Cd3SSeTe in Imm2
functional: MACE-MPA-0 (machine-learned potential)
ΔH_f: -0.57 eV per atom

In2P4Sr3 in Pnnm, thallium on the indium site, 25% Tl substitution
functional: rMGGAC
calculated widest band gap in the vicinity of the Fermi level: 1.239 eV
calculated highest occupied to lowest unoccupied eigenvalue gap: 1.239 eV

Ba4OZn in Cmcm, (100) surface, 10.2 Å thick
functional: DFT (PBEsol)
surface formation energy: 0.31 J m-2

Hf6In2Pd in P-62m, neutral missing indium atom, relative to the pure elements, supercell of 27 atoms
functional: hybrid DFT (HSE06)
remark: doubtful: it includes the strain energy of another functional's geometry
ΔE_f: 2.65 eV

Ga5IrTi in P4/mmm, silicon on the gallium site (11-fold site), 20% Si substitution
functional: DFT (PBEsol)
DOS within ~0.4 eV of E_F: 0.468 states/eV per atom

Br2FGeRb in P2_1/m, neutral missing bromine atom, 40-atom host supercell
functional: hybrid DFT (HSE06)
remark: doubtful: the result may have an error that comes from the set-up or the analysis
largest on-site spin moment: 0.124 μ_B

orthorhombic PW
functional: r²SCAN+rVV10
DOS within ~0.4 eV of E_F: 0.417 states/eV per atom

TiV4W in F-43m, tantalum on the vanadium site, on 1 of 16 sublattice sites
functional: DFT (r2SCAN)
lattice parameter a: 7.045 Å
mean distance between the dopant and its 6 nearest neighbours: 2.570 Å
ΔV/V (per-atom volumes): 1.647 %

Al2CaRh2 in P4/mbm, (100) surface, 3.7 Å thick
functional: BEEF-vdW
WF: 4.43 eV

VSn2S6 in R-3, sheet, 2 layers
functional: BEEF-vdW
DOS within ~0.2 eV of E_F: 0.305 states/eV per atom

Ba2CuPt in R3m, (11-20) surface, 6.7 Å thick
functional: PET-MAD-S 1.6 (machine-learned potential)
surface formation energy: 0.61 J m-2

Al2Pd in Fm-3m, iron on the palladium site, on 1 of 16 sublattice sites
functional: MACE-MPA-0 (machine-learned potential)
substitution energy: 1.65 eV

Ge3N4 in I4_1/amd, boron on the germanium site (4-fold site), on 1 of 12 sublattice sites
functional: hybrid DFT (HSE06)
remark: doubtful: it includes the strain energy of another functional's geometry
substitution energy: 2.70 eV

chalcopyrite AgInSe2 in I-42d
functional: evGW@r²SCAN
calculated widest band gap in the vicinity of the Fermi level: 0.508 eV
calculated highest occupied to lowest unoccupied eigenvalue gap: 0.508 eV
measured: band gap = 1.23 eV (approximate)

Al2CuTi in P1, neutral missing copper atom, relative to the pure elements, supercell of 36 atoms
functional: PET-OMAD-S (machine-learned potential)
ΔE_f: 1.18 eV

As3Ga7N2P2 in P1, neutral missing gallium atom (site 4 of 7), relative to the pure elements, supercell of 28 atoms
functional: DFT (PBEsol)
remark: doubtful
ΔE_f: 2.79 eV